Simulation summary

At the HSE06 ΔSCF on r²SCAN+rVV10 geometries level, a Cl atom (bonded to Si; accepting an H bond from O) of intact adsorbed SiH2Cl2 on hydroxylated anatase TiO₂(001) surface (4.7 terminal OH/nm²) (coverage 0.78 per nm²) (remark: its lab check passed, but had no case like this; the real surface's full reconstruction is left out; partly dissociated, with a bond stretched by over 18%) shows a Cl 2p3/2 BE (vs. E_vac of the adsorbate-free surface, one-point calibration to experiment) of 205.42 eV.
According to HSE06, an Al–vacancy defect pair (Al(Si)–V(C)) in 3C-SiC (F4̄3m) (3C polytype, charge 0, spin 1/2, about Cs symmetry, nucleus: C with 4 Si at 1.87 to 1.89 Å, 1.87 Å from the atom with the most spin, mean of 2 alike) has a ¹³C Fermi contact term a of 19.2 MHz, an axial component b of the carbon-13 hyperfine tensor (A∥ = a + 2b) of 4.42 MHz, a Voronoi atomic spin population ρ of 0.045 electrons, a local s-channel spin population (PAW-sphere projection) of 0.003 electrons and an integrated p spin density inside the atomic PAW sphere of 0.020 electrons.
According to LAK on r²SCAN geometries, a Ga atom (bonded to 4 O; to 5 O without the defect; 2.41 Å from the defect) at an O vacancy (charge +2; the missing O was bonded to 3 In and 1 Ga; nearest metals In at 2.3 Å, Ga at 2.4 Å, In at 2.6 Å, In at 2.8 Å and In at 3.8 Å) in amorphous oxide of In and Ga in the atomic ratio 1:1 (remark: such values missed their lab check; a learned potential made the glass) has a ⁷¹Ga quadrupolar coupling constant C_Q of 23.9 MHz.
At the RPBE level, a Pt–vacancy defect pair (Pt(Co)–V(Co)) in hcp Co (P6₃/mmc) (in the lowest form on its migration path) (remark: a rival form or path lies close; this method missed its lab check) shows a relaxation volume ΔV_rel of 2.5 Å3.
According to RPBE, a single Bi adatom at an A step (with a square microfacet) of Ti(0001) has a relative energy of the lower-edge step site (terrace = 0) of -0.501 eV.
According to binary-encounter-Bethe (BEB) theory on Hartree-Fock orbitals with an ωB97M-V threshold, gaseous Cr(CO)5(CNMe) (name: pentacarbonyl(methyl isocyanide)chromium) (remark: not checked against measurements; its ionization threshold is unsure) has a k_ion (Maxwellian electrons, kBT = 2 eV) of 8e-16 m³/s, a k_ion (Maxwellian electrons, kBT = 3 eV) of 4.4e-15 m³/s, a k_ion (Maxwellian electrons, kBT = 5 eV) of 2.4e-14 m³/s and a k_ion (Maxwellian electrons, kBT = 10 eV) of 1.3e-13 m³/s.
At the ωB97M-V/SMD//B3LYP-D4 level, the fourth intermediate in the aqueous cleavage of the Si-N bond of Si(NH2)F2-N(SiH3)2 (a cluster model of silicon nitride) by H2F3⁻ (3 further explicit waters, etchant at 1 mol/L, associative path; at this point: adduct) shows a Wiberg bond order (WBO) of the silicon–nitrogen bond to the leaving group of 0.43, an IAO net charge q(Si) of the central atom of 1.95 e and a leaving-nitrogen IAO charge of -1.10 e.
According to HSE06 on r²SCAN+rVV10 geometries, Nb in place of Hf at the 180° domain wall on (100) in polar orthorhombic (Pca21) HfO2 (with the tetragonal pattern reversed and the polar layers in register, charge +1, defect at (0, 0, 0) of the non-polar parent's cell, one defect per 51 Å² of wall, wall moving with oxygen crossing the cation plane) (remark: not checked against measurements; uncorrected for its images' field, which can attract the wall) has an Eb (wall step through the defect, easier direction) of 0.151 eV, a harder-direction activation barrier for a domain-wall step across the defect of 0.212 eV, an overall energy barrier for the domain wall to pass the defect, easier direction of 0.196 eV and an Ea for domain-wall motion past the defect (overall, hard direction) of 0.212 eV.
At the LAK on r²SCAN geometries level, an O atom (bonded to 1 In, 1 Ga and 2 Zn; 3.15 Å from the defect) at an O vacancy (charge 0; the missing O was bonded to 2 In, 1 Ga and 1 Zn; nearest metals Zn at 1.5 Å, Ga at 1.7 Å, In at 2.2 Å, In at 2.7 Å and In at 3.2 Å) in amorphous multicomponent oxide with In, Ga and Zn cations in a mole ratio of 3:2:1 (remark: such values missed their lab check; a learned potential made the glass; the sign means little, as η is near 1) shows a ¹⁷O QCC (C_Q) of -1.39 MHz.
According to RPBE, boundary diffusion of Co in hcp Ru along the (112̄2)[11̄00] symmetric tilt boundary (remark: the same calculation in r2SCAN missed its lab check) has a Co–V pair migration energy along [11̄00] (Ru sites) of 1.82 eV, a Co–V pair migration energy along [112̄3̄] (Ru sites) of 1.19 eV, an Em of the Co interstitial/interstitialcy along [11̄00] of 2.62 eV and an Em of the Co interstitial/interstitialcy along [112̄3̄] of 2.35 eV.
According to RPBE//r²SCAN+rVV10, the etch step (*Ge)2(*GeH)Ge(SH) + HCl(g) → (*Ge)2GeCl(SH) + *GeH2 (HCl breaking the Ge-Ge dimer bond) on SH/H-terminated Ge(100)-(2×1), one SH and one H per dimer, with the SH groups all on one side of the row (at a site where one Ge atom starts bonded to S at 2.26, Ge at 2.45, Ge at 2.46, Ge at 2.50 Å, 1.28 nm² cell) (remark: not checked against measurements) has an adsorption energy before reaction (negative if bound) of 0.00 eV and an energy of the product relative to the separated reactants of 0.41 eV.
According to LAK with a full core hole on r²SCAN geometries, an O atom (of a hydroxyl; neighbours Zn at 2.01 Å (which has 4 O), Ga at 2.01 Å (5 O); H at 0.966 Å; 0.97 Å from the defect) at interstitial H (charge +1; as a hydroxyl; nearest metals Ga at 2.4 Å, Ga at 2.4 Å, Zn at 2.4 Å, Ga at 2.8 Å and Zn at 3.1 Å) in amorphous multicomponent oxide with In, Ga and Zn cations in a mole ratio of 1:4:1 (1 eV broadening, energy scale calibrated to ZnO's measured peak) (remark: such values missed their lab check; a learned potential made the glass) has an oxygen K-edge XAS onset (0.25 Mb cross-section threshold) of 533.51 eV, a centroid energy of the O K-edge absorption spectrum between 528 and 548 eV of 539.49 eV, a photon energy of the 1st of 3 absorption maxima at the oxygen K edge of 535.6 eV, an O K-edge absorption peak energy (2nd of 3 peaks) of 539.0 eV and a photon energy at the 3rd of 3 O K-edge absorption maxima of 543.1 eV.